Simulation summary

W(110), with half a layer of O in threefold hollows (2×1), surface W atom (bonded to 2 O and 10 W, and to O and Ru of the adsorbate; 1.0 Å below the adsorbate-free surface's top heavy atom; W-O 2.07 to 2.08 Å, W-W 2.66 to 3.57 Å, W-adsorbate O 2.15 Å, W-adsorbate Ru 2.54 Å) beside reacted RuO4 (split into O2Ru (on W) and 2 × O (on W)), coverage 0.88 per nm² by RPBE ΔSCF on r2SCAN+rVV10 geometries (remark: its lab check passed, but had no case like this; other products may be lower) => binding energy of the W 4f7/2 photoemission line (zero at the Fermi level, calibrated using one measured line) 31.75 eV, W 4f7/2 binding energy shift relative to the substrate peak 0.35 eV
the aqueous cleavage of the Ge-N bond of GeF3-NHGe(OH)3 (a cluster model of the oxidised surface of a nitride of Ge) by water, 3 further explicit waters, in pure water, associative path by PBE0-D3(BJ)/SMD//B3LYP-D4 (remark: this method missed its lab check) => ΔG‡(25 °C, largest rise from reactants or any earlier minimum) 40.1 kJ/mol, common logarithm of the transition-state theory (TST) rate per bond per second in pure water at 25 °C 5.8
HfO2/SiO2/strained-Si0.5Ge0.5(001) stack (Si in-plane lattice parameter), Si atom (bonded to 2 Si at 2.40 to 2.44 Å and 1 Ge at 2.46 Å; 0.0 Å from the defect's centre; 0.2 Å into the Si0.5Ge0.5 from the Si0.5Ge0.5/SiO2 interface at the channel's upper face) at a Si dangling bond (backed by two Si and one Ge) (charge -1; 0.2 Å into the Si0.5Ge0.5 from the Si0.5Ge0.5/SiO2 interface at the channel's upper face) in a stack by HSE (remark: one small model of the interface; the alloy is an ordered stand-in) => ground-state IAO charge of Si -0.27 e
β-Si3N4(0001) surface with 6.0 NH2 groups and 6.0 NH groups per nm², etch step (*N)2(*NH)Si(SH) + HF(g) + H2O(g) → (*N)2SiF(SH) + *NH2 + H2O(g) (HF breaking the Si-N back bond (to *NH), with H2O as the proton's relay), in-plane cell area of 1.50 nm² by r2SCAN+rVV10 (remark: a proton is already shared or passed in the adsorbed state) => ΔZPE‡ (relative to the adsorbed state) 0.01 eV, zero-point energy correction to the co-adsorption energy of the two reactant molecules 0.22 eV
bare beta-Ga2O3 (010), band of the Mo-O stretch of O bonded to two Ga and Mo (mixed with the Ga-O stretch of O bonded to two Ga and Mo; skeletal bend at Ga bonded to five O; one mode per cell) at the reacting site after the step MoO2Cl2 → MoO2Cl* + Cl*, simulation cell of 1.4 nm² by GGA-PBEsol (remark: not checked against measurements; other bonds also changed, which the equation doesn't show; the product may have lower forms; rough, from few k-points) => infrared intensity per cell, sum of the two in-plane polarizations 750 km/mol
amorphous In-Ga-Zn oxide (In:Ga:Zn = 5:1:6), O atom (bonded to 2 In, 1 Ga and 1 Zn; 3.40 Å from the defect) at an O vacancy with one H 2.0 Å away (charge -1; as H on metal; the missing O was bonded to 1 In, 1 Ga and 1 Zn; the metals nearest to the vacant site are Zn at 1.6 Å, Ga at 1.7 Å, In at 2.3 Å, Zn at 3.4 Å and In at 3.4 Å) by r²SCAN (remark: not checked against measurements; a learned potential made the glass; it may ionize in a larger cell; metals trap two of the electrons, and in HSE06 such forms are almost never as stable as charge +1; without the cell's charged background, about 0.2 eV higher per unit of positive charge; with the core hole its sign may differ) => initial-state ΔBE(O 1s) vs. the O mean in the defect-free film -0.14 eV, initial-state O 1s core-level binding energy shift relative to the same atom in the defect-free structure -0.27 eV
an O vacancy near the interface of Al2O3 on 4H-SiC(0001), 0.8 Å into the amorphous Al2O3 from interface 1, the Si face, (0001), of 4H-SiC against Al2O3 by HSE (remark: one site in one model; one charge is only metastable; includes a wider rearrangement of the stack; this method missed its lab check) => thermodynamic charge-state transition energy (0/-1) measured from the valence band top of 4H-SiC 4.62 eV
zirconium diboride [P6/mmm, No. 191], Ta_i migration by r²SCAN => q_Bader(Ta) at the transition state 0.39 e, magnetic moment of Ta at the transition state 0 μB, V_rel (saddle point) 31.4 Å3, minimum Ta-B distance at the transition state 2.10 Å, minimum Ta-Zr distance at the transition state 2.60 Å
gas-phase dissociative ionization e⁻ + CrO2H(NMe2) → CrO2H⁺ (rearranged) + NMe2 + 2 e⁻ by PBE0-D3(BJ)//ωB97X-D3(BJ) (remark: not checked against measurements; the double hybrid and the other functionals disagree) => reaction threshold energy from thermochemistry at 0 K 10.22 eV
metal–ferroelectric–metal stack (P4mm PbZr0.5Ti0.5O3 (001) film, IrAl (001) electrodes with Ir termination, short-circuited), 17 cation planes thick, ending in (Zr,Ti)O2, ordered alloy, CsCl-type IrAl strained to fit the film, abrupt single-domain model, planes counted from the interface that the polarization points away from by r2SCAN+rVV10 (remark: not checked against measurements; the electrode is strained by up to 5.7%) => out-of-plane polar cation–anion displacement δz in cation plane 13 0.31 Å, out-of-plane polar cation–anion displacement δz in cation plane 14 0.42 Å, out-of-plane polar cation–anion displacement δz in cation plane 15 0.31 Å, out-of-plane polar cation–anion displacement δz in cation plane 16 0.37 Å, out-of-plane polar cation–anion displacement δz in cation plane 17 0.32 Å
hafnium oxide [Pca2_1, No. 29], pair made of Mg incorporated on the Hf sublattice and N incorporated on the O sublattice (Mg_Hf–N_O), charge +2, spin 1/2, on the O site with 3 Hf at a mean 2.10 Å, about C1 symmetry, nucleus: O with 1 N at 1.36 Å, 2 Hf at 2.24 to 2.39 Å and 1 Mg at 2.36 Å, 1.36 Å from the atom with the most spin by HSE (remark: the electron may be partly the host's own) => ¹⁷O A-tensor eigenvalue of smallest magnitude 4.73 MHz, intermediate-magnitude principal value of the ¹⁷O hyperfine tensor 6.88 MHz, ¹⁷O principal hyperfine coupling constant (largest in magnitude) -67.4 MHz, core-polarization contribution to the ¹⁷O isotropic hyperfine coupling constant 17.8 MHz
surface reaction Ir(cyclo[CCHCHCHCH])_ads → Ir_ads + cyclo[CCHCHCHCH]_ads on Ir(100) by harmonic transition-state theory on optB88-vdW//rev-vdW-DF2 (remark: the same calculation in rev-vdW-DF2 missed its lab check on barriers) => base-10 logarithm of the per-site reverse rate constant in s⁻¹ at 300 °C and unit coverages 10.1